Calculated properties

Crystal, Symmetry, Method, Shortest Cu-P distance [Å], Shortest P-P distance [Å]
CuP10, P-1, rev-vdW-DF2, 2.252, 2.175